Simulation summary

When WB (Cmcm) is measured, the Young's modulus is 608 GPa (β, orthorhombic Bf CrB-type). According to PBE, beta-WB [Cmcm] has an elastic shear modulus of 189.4 GPa and a Young's modulus E of 480 GPa.

According to r2SCAN+rVV10, Ti7C4O6 [R-3m] has an elastic shear modulus of 53 GPa and a Young's modulus E of 136 GPa.

According to r2SCAN, Ta2ZnAl3 [P63/mmc, hexagonal] has an elastic shear modulus of 115 GPa and a Young's modulus E of 281 GPa.

According to r2SCAN+rVV10, BaBe2N2 [I4/mcm] has an elastic shear modulus of 65 GPa and a Young's modulus E of 162 GPa.

At the r2SCAN level, BaHgO2 [R-3m] shows an elastic shear modulus of 11 GPa and a Young's modulus E of 30 GPa.

According to r2SCAN, FeCrO2(OH)2 [P21/c, monoclinic] has an elastic shear modulus of 111 GPa and a Young's modulus E of 276 GPa.

At the r2SCAN level, EuIrGa [Pnma] shows an elastic shear modulus of 25 GPa and a Young's modulus E of 69 GPa.

At the r2SCAN+rVV10 level, Tm2Te4O11 [C2/c, monoclinic] shows an elastic shear modulus of 49 GPa and a Young's modulus E of 122 GPa.

At the r2SCAN level, ScFe2Si2 [Pbcm, orthorhombic] shows an elastic shear modulus of 114.1 GPa and a Young's modulus E of 272 GPa.

At the r2SCAN level, Ti3CrC4 [Pm-3m, cubic] (no spin) shows an elastic shear modulus of 193 GPa and a Young's modulus E of 469 GPa.

At the r2SCAN level, V6SbTe [Pm-3] shows an elastic shear modulus of 99 GPa and a Young's modulus E of 253 GPa.

According to PBE, Ga2Zr4TiN3 [R3m, rhombohedral] has an elastic shear modulus of 96 GPa and a Young's modulus E of 240 GPa.

According to r2SCAN, SrEuRh4As4 [P4/mmm, tetragonal] has an elastic shear modulus of 32 GPa and a Young's modulus E of 86 GPa.

At the r2SCAN level, CsAlGeSi4 [I-4m2, tetragonal] shows an elastic shear modulus of 37 GPa and a Young's modulus E of 92 GPa.

At the r2SCAN level, La2Zr2As2O3 [I4/mmm, tetragonal] shows an elastic shear modulus of 36 GPa and a Young's modulus E of 94 GPa.

At the r2SCAN level, PtPb2 [Fm-3m] shows an elastic shear modulus of 16 GPa and a Young's modulus E of 44 GPa.